MACE-MPA-0 (machine-learned potential) predicts that NaBiSn2O6 in C2/m has a lowest optical phonon at the zone centre (negative if imaginary) of -73.99 cm⁻¹.
GGA-PBEsol gives BaCrV<sub>2</sub>O<sub>8</sub> in P-3m1, no. 164 (on the lattice of BaMoV2O8) a net magnetic moment of 0.17 μB per atom.
PET-OMat-S (machine-learned potential) gives Al<sub>3</sub>Te<sub>2</sub>Se<sub>2</sub> in C2/m, no. 12 a lowest optical phonon at the zone centre (negative if imaginary) of 41.25 cm⁻¹.
PBEsol+DMFT predicts that Li<sub>3</sub>CuBr<sub>6</sub> in R3, no. 146 has a largest lasting moment of a d shell in the paramagnet of 0.045 μB, a largest instantaneous moment of a d shell of 0.329 μB and a mass enhancement of the quasiparticles of 1.004.
GGA-PBEsol predicts that LaIrPdSb<sub>2</sub> in P4/nmm, no. 129 has a volume of 21.8 Å³ per atom.
evGW0@r2SCAN predicts that SO<sub>2</sub> in Aea2, no. 41 has a calculated smallest direct gap of 8.177 eV.
evGW0@r2SCAN predicts that CsNa<sub>2</sub>TaSe<sub>3</sub>O in Cm, no. 8 (at 1 GPa) has a calculated band gap of 4.80 eV.
DD-RSH-CAM gives C<sub>12</sub>H<sub>12</sub>S<sub>4</sub> in P2<sub>1</sub>/c, no. 14 (at 1 GPa) a calculated band gap of 3.15 eV.
r²SCAN gives Ta<sub>3</sub>CoNi<sub>2</sub>Si<sub>3</sub> in P3m1, no. 156 a density of 9.903 g/cm³, a mean distance to the nearest neighbour of 2.374 Å, a lattice constant a of 3.831 Å, a lattice constant c of 10.60 Å and a mean distance from the Ta site to its 10 nearest neighbours of 2.776 Å.
PET-MAD-S 1.6 (machine-learned potential) gives Cs<sub>2</sub>CdZnF<sub>6</sub> in Fm-3m, no. 225 a bulk modulus of 69 GPa.
SevenNet-l3i5 (machine-learned potential) predicts that TaW<sub>2</sub>S<sub>4</sub>Se<sub>2</sub> in P3m1, no. 156 (remark: doubtful: it includes the strain energy of another functional's geometry) has a formation energy of -0.78 eV per atom.
HSEsol predicts that UCu<sub>2</sub>As<sub>2</sub> in P-3m1, no. 164 has a net magnetic moment of 0.40 μB per atom.
HSE predicts that Ba2ZnF6 in I4/mmm has a formation energy of -3.52 eV per atom.
optB88-vdW gives Y2Ga2Ge2N in I4/mmm a density of states within about 0.2 eV of the Fermi level of 0.362 states/eV per atom.
MS-PBEl gives NbTiMoS<sub>6</sub> in P3m1, no. 156 (+1% biaxial strain in the (0001) plane) (remark: doubtful: the average over energy may be far from the value at the Fermi level itself, and can even change the other way) a density of states within about 0.2 eV of the Fermi level of 0.431 states/eV per atom.
r²SCAN predicts that Mg<sub>2</sub>Ti<sub>4</sub>CN in P-3m1, no. 164 has a volume of 15.0 Å³ per atom.
HSE06+D3 predicts that Hf2Sn3S2Se8 in P3m1 (+4.5% biaxial strain in the (0001) plane, other dimensions held) has a mean distance to the nearest neighbour of 2.694 Å, a shortest distance from Sn to its first shell of neighbours of 2.643 Å and a longest distance from Sn to its first shell of neighbours of 2.731 Å.
GW (G₀W₀@PBEsol) gives Sc<sub>5</sub>GaN<sub>6</sub> in C2/m, no. 12 (+2% biaxial strain in the (001) plane) a calculated band gap of 1.46 eV.
HSE predicts that Ca<sub>2</sub>HfTiO<sub>6</sub> in I4/m, no. 87 (at 1.5 GPa) has a change in volume of -0.819 %.
HSE06+D3(BJ) predicts that AsSe2 in C2/m (at 2 GPa) has a calculated smallest direct gap of 1.391 eV.
Experimentally, LiBr (rock salt, Fm-3m) at ambient pressure has a band gap of 7.6 eV (mostly low-temperature values). GGA-PBEsol predicts that wurtzite LiBr in P6<sub>3</sub>mc, no. 186 (at 3 GPa) has a calculated smallest direct gap of 5.091 eV.
MACE-MPA-0 (machine-learned potential) predicts that Fe<sub>7</sub>Si<sub>2</sub>O<sub>12</sub> in C2/c, no. 15 (remark: doubtful) has a lowest optical phonon at the zone centre (negative if imaginary) of 74.52 cm⁻¹.
SevenNet-l3i5 (machine-learned potential) gives Y<sub>3</sub>TaCo<sub>8</sub> in R3m, no. 160 a shear modulus (Hill average) of 19.55 GPa, a Young's modulus (Hill average) of 55.53 GPa, an elastic constant C11 of 170.4 GPa, an elastic constant C12 of 133.8 GPa, an elastic constant C13 of 97.80 GPa and an elastic constant C33 of 112.7 GPa.
LDA predicts that W2CoAg in Pmm2 (at 8 GPa) has a density of states within about 0.2 eV of the Fermi level of 0.804 states/eV per atom and a mean Fermi velocity of 3.345 10⁵ m/s.